Pt_6 cluster on monolayer MoSe₂, most favorable lying-down configuration by r2SCAN+rVV10 -> shortest Pt-Pt distance in the cluster 2.49 angstrom, min. distance to a surface selenium atom 2.37 angstrom, net Bader charge of the cluster -0.33 e, net spin magnetisation of the cluster by Hirshfeld partitioning 0.1 Bohr magnetons, cluster–support adhesion energy, E_adh (gas-phase cluster fixed in the adsorbed geometry as reference, positive for binding) 4.05 eV
reaction Rh(hfac)(CO)₂ + N₂H₄ → Rh(NH₂NH)(CO)₂ + Hhfac in the gas phase, Hhfac: hexafluoroacetylacetone (enol), hfac: hexafluoroacetylacetonate by r2SCAN-D4 on a saddle from the learned potential OrbMol-v2 (remark: not checked against measurements; DFT didn't confirm this saddle) -> relative electronic energy of the singlet TS for step 2 of 2 (separated reactants taken as zero) 14.5 kJ/mol
low-density amorphous InGaZnO₄ (4.75 g/cm³), Ga atom (neighbours O at 1.79, 1.82, 1.83 and 1.85 Å; nearest metal Ga at 2.91 Å; 4.41 Å from the defect) at an O vacancy holding one H (charge 0; as H on metal; the missing O was bonded to 2 In and 1 Ga; nearest metals Ga at 1.8 Å, In at 2.3 Å, Zn at 2.9 Å, In at 3.0 Å and Ga at 3.1 Å) by HSE06 on r2SCAN geometries (remark: not checked against measurements; a learned potential made the glass; this method's Ga and In couplings were 30 to 70% too small in two measured radicals; the isotropic part lacks core polarization; this form is never the stable one in HSE06) -> ⁶⁹Ga isotropic hyperfine coupling constant 66.6 MHz, principal hyperfine parameter A_ii(⁶⁹Ga), smallest by absolute value 62.5 MHz, gallium-69 principal hyperfine parameter A of intermediate magnitude 62.8 MHz, ⁶⁹Ga HFC tensor principal value of greatest magnitude 74.6 MHz
an O vacancy with added H near the interface of amorphous La2O3 on amorphous SiO2, 0.3 Å into the amorphous SiO2 from interface 1 by HISS (remark: one site in one model; the passivant doesn't stay bonded at the defect; includes a wider rearrangement of the stack; an unsure charge correction; its depth differs with its charge; the same calculation in HSE06 missed its lab check) -> +3/+1 trap level above the valence band edge of amorphous La₂O₃ 2.00 eV
*CoH(PF₃)₄ + *H → *Co(PF₃)₄ + *H₂ on the mixed Co/Si-terminated CoSi₂(110) surface by harmonic transition-state theory on optB88-vdW//rev-vdW-DF2 (remark: the same calculation in rev-vdW-DF2 missed its lab check on barriers) -> log10 k_fwd (s⁻¹ per site, unit coverages) at 200 °C 7.4, log10 k_fwd (s⁻¹ per site, unit coverages) at 300 °C 8.5, log10 k_fwd (s⁻¹ per site, unit coverages) at 400 °C 9.3, log10 of the site-normalized backward rate constant in s⁻¹ at unit coverages, 300 °C 11.9
a-InGaZnO (In:Ga:Zn = 2:1:3), O atom (bonded to 1 In and 2 Ga; 3.72 Å from the defect) at interstitial H (charge -1; as a hydroxyl; nearest metals Ga at 2.3 Å, In at 2.7 Å, Zn at 2.7 Å, In at 2.9 Å and In at 3.0 Å) by LAK on r2SCAN geometries (remark: such values missed their lab check; a learned potential made the glass; the structure isn't a minimum in HSE06; it may ionize in a larger cell; metals trap two of the electrons, and in HSE06 such forms are almost never as stable as charge +1) -> ¹⁷O quadrupolar coupling constant C_Q 3.44 MHz
4H-SiC (P63mc) with Be on 2.78% of the C sites (1.3×10²¹ cm⁻³), periodic array of neutral dopants, site beside 4 Si (quasi-cubic), at the undoped r2SCAN lattice, site symmetry 3m by r2SCAN (remark: not checked against measurements; another form is close in energy, and other methods may prefer it) -> mean bond distance between the beryllium atom and its first neighbours 2.034 angstrom, length of the shortest bond to beryllium 1.984 angstrom, longest bond length around Be 2.051 angstrom, distance of Be from the ideal lattice position 0.06 angstrom, net magnetic moment per dopant 2 Bohr magnetons, ⟨d_NN⟩ of the replaced atom in the pure host 1.887 angstrom
surface-hydroxylated bixbyite-structured In₂O₃(111) bearing 3.4 bridge-bonded OH per nm², Zn atom (in HOZn; bonded to O, and to 2 O of the surface) of the adsorbed product of the step O-ZnEt* + H2O → O-Zn(OH)* + C2H6 (earlier: ZnEt2 binds at O-H and loses Et as C2H6), adsorbed at a surface density of 0.56 × 10¹⁴ per cm² by r2SCAN ΔSCF on r2SCAN+rVV10 geometries (remark: not checked against measurements; the product may have lower forms) -> Zn 2p3/2 BE shift referenced to Zn bonded to 2 C in the free diethylzinc molecule -1.71 eV, initial-state part of the Zn 2p3/2 shift (relative to Zn bonded to 2 C in gaseous ZnEt2) -1.10 eV, final-state (screening) part of the Zn 2p3/2 shift (relative to Zn bonded to 2 C in gaseous ZnEt2) -0.61 eV
the aqueous cleavage of the Ge-Ge bond of Ge(GeH3)(OH)2-GeH3 (a cluster model of germanium) by HF, 6 further explicit waters, etchant at 1 mol/L, associative path by PBE0-D3(BJ)/SMD//B3LYP-D4 (remark: this method missed its lab check; in ωB97M-V/SMD it lies below a neighboring minimum, so is no barrier from that side) -> TS3 free energy referenced to the free reactants (H transfer, 25 °C) 113.7 kJ/mol
amorphous In-Zn oxide (In:Zn = 1:3), O atom (bonded to 4 Zn at 1.93 to 2.07 Å), defect-free, quenched sample 7 by LAK on r2SCAN geometries (remark: such values missed their lab check; a learned potential made the glass) -> ¹⁷O quadrupolar coupling constant C_Q -1.35 MHz
[Mn(C₆H₆O₇)(H₂O)₃] dissolved in water, octahedral, sextet, ligand bound by 1 alcohol OH and 2 carboxyl O, protonated at carboxyl O and coordinated alcohol O; ligand, in any protonation state: citrate by ωB97M-V/SMD//B3LYP-D4 with no outer waters -> HOMO energy -9.030 eV, orbital energy of the possibly diffuse LUMO 0.507 eV, implicit solvation energy -301.7 kJ/mol, molecular dipole moment 28.78 D
reaction Ru(dmbd)(CO)3* + O* → Ru(CH3C(CH2)C(CH2)CH2)(CO)3* + OH* on Ru(10-15), dmbd: 2,3-dimethylbutadiene by r2SCAN+rVV10//rev-vdW-DF2 (remark: this method puts whole depositions too far uphill) -> energy change of the surface reaction, each species adsorbed on its own 0.16 eV
bare (110)-oriented surface of rutile-structured SnO₂, O atom (in C5H7O2; bonded to C, and to Sn of the surface; one of 2 alike) of reacted acetylacetone (enol) (split into C5H7O2 (on Sn) and H (on O)), adsorbed at a surface density of 0.78 × 10¹⁴ per cm² by r2SCAN+rVV10 (remark: other products may be lower) -> bonded O–C distance 1.28 angstrom, O–Sn bond length to the surface 2.06 angstrom, height above the topmost non-hydrogen atom of the adsorbate-free surface 0.6 angstrom
V_O carrying 2 extra H atoms near the SiO₂/GaN(11̄00) heterointerface, distance from interface 1 into the amorphous SiO₂: 0.7 Å by HSE06 (remark: one site in one model; one charge is only metastable; the passivant doesn't stay bonded at the defect; includes a wider rearrangement of the stack; this method missed its lab check) -> energy of the +4/+2 transition level relative to the valence-band edge of GaN -0.01 eV, energy of the +3/+2 transition level relative to the valence-band edge of GaN -1.38 eV
gas-phase abstraction Ir(cod)Cp + CH3 → Ir(cyclo[CH2CH2CHCHCH2CHCHCH])Cp + CH4, cod: 1,5-cyclooctadiene by ωB97M-V//ωB97X-D3(BJ) (remark: this method missed its lab check on transition metals' reaction enthalpies) -> enthalpy change of the reaction at 298 K -54.3 kJ/mol, Δ_rG(100 °C, 1 bar) -55.4 kJ/mol, Δ_rG(200 °C, 1 bar) -55.6 kJ/mol, Δ_rG(300 °C, 1 bar) -55.8 kJ/mol, Δ_rG(400 °C, 1 bar) -56.0 kJ/mol
an intermediate of the gas-phase reaction Hf(CH3O)(MeCp)2(CH3) + HOSiH2OSiH2OH → Hf(OSiH2OSiH2OH)(CH3O)(MeCp)(CH3) + MeCpH, singlet, whose only reacting bonds are the old H-O and the new H-C; path: direct proton transfer from the second OH; second reactant: a molecular model of a pair of neighbouring silanols; surface modeled: silica; MeCpH: 1-methylcyclopentadiene by PW6B95-D3(BJ)//ωB97X-D3(BJ) (remark: not checked against measurements) -> enthalpy change from the free reactants at 298 K -59.7 kJ/mol
elementary step CH₃CH(CH₃)OH* → CH₃CH(CH₂)OH* + H* on CH₂CHCH₂-covered Mo(110) with 2.7 preadsorbed CH₂CHCH₂ per nm², surface cell area 1.12 nm² by RPBE//rev-vdW-DF2 (remark: any barrier to entering the layer is left out) -> transition-state energy referenced to the vapour-phase reactant 1.48 eV
gas-phase dissociative electron attachment e⁻ + BCl2(hfac) → BCl2⁻ + hfac, hfac: hexafluoroacetylacetonato by ωB97M-V//ωB97X-D3(BJ) (remark: not checked against measurements) -> thermodynamic threshold (T = 0 K) 4.13 eV
a-InGaZnO (In:Ga:Zn = 2:3:1), O atom (bonded to 2 In and 1 Zn; 3.74 Å from the defect) at an O vacancy with one H 2.9 Å away (charge -1; as H on metal; the missing O was bonded to 1 In and 2 Ga; the metals nearest to the vacant site are Ga at 1.4 Å, Ga at 1.6 Å, In at 2.2 Å, Ga at 2.8 Å and Ga at 3.5 Å) by LAK on r2SCAN geometries (remark: such values missed their lab check; a learned potential made the glass; metals trap two of the electrons, and in HSE06 such forms are almost never as stable as charge +1) -> ¹⁷O quadrupolar coupling constant C_Q 2.98 MHz
isolated Ta(ads) on biaxially strained Rh(111) (ε = −3%, compressive) by PBEsol (remark: the same calculation in r2SCAN+rVV10 missed its lab check on metal adatoms) -> adatom adsorption energy, E_ads = E(slab+atom) − E(slab) − E(atom) -8.390 eV
polar Pca2₁ phase of HfO₂ with 6.25 cat.% Y and 6.25 cat.% Nb, Hf₂₈Y₂Nb₂O₆₄ SQS (one configuration), (001) film strained biaxially by -2%, collective polarization reversal, o-t-o path by r2SCAN (remark: not checked against measurements) -> switching barrier E_b 70.4 meV per formula unit, relative energy of the reversed state (initial state = 0, dopants not redistributed) -3.6 meV per formula unit, spontaneous polarization P_s (half the switched charge along c) 58.3 μC cm⁻²
bare Si₀.₅Ge₀.₅(100) in the p(2×2) buckled-dimer reconstruction, C atom (in CH3AlCl; bonded to 3 H and Al) of reacted AlMe2Cl (split into CH3AlCl (on Ge and Si) and CH3 (on Si)), adsorbed at a surface density of 0.82 × 10¹⁴ per cm² by r2SCAN on r2SCAN+rVV10 geometries (remark: one random arrangement of the alloy; other products may be lower) -> ground-state partial charge on C from Bader analysis -0.81 e, Bader atomic charge q(C) in the core-hole final state, hole charge counted -1.44 e, ΔN_Bader of the adsorbate (core-hole state minus ground state, overestimates charge transfer) 0.36
the gas-phase protolysis Rh(CH2CHCH2)(CO)2 + HBr → RhBr(CO)2 + CH3CHCH2 by transition-state theory with Eckart tunneling on r2SCAN-D4//ωB97X-D3(BJ) (remark: the same calculation in ωB97M-V missed its lab check on rates) -> log10 rate constant (cm3 molecule-1 s-1, 100 °C, high-P limit) -17.5, log10 rate constant (cm3 molecule-1 s-1, 200 °C, high-P limit) -16.7, log10 rate constant (cm3 molecule-1 s-1, 300 °C, high-P limit) -16.1, log10 rate constant (cm3 molecule-1 s-1, 400 °C, high-P limit) -15.7
Ge(100)-(2×1):SH,H (one SH and one H per dimer, same-side SH ordering along the row), recoil ejection of GeH from the surface, whole GeH group kicked along the outward surface normal, 3 Ge–Ge bonds to the surface, group's Ge atom 2.34 Å below the topmost atom, 1.28 nm² cell, 0 K by r2SCAN+rVV10 on r2SCAN geometries (remark: the same calculation in r2SCAN missed its lab check on differences between elements' cohesive energies) -> energy to remove a neutral GeH fragment to infinity without any relaxation 5.81 eV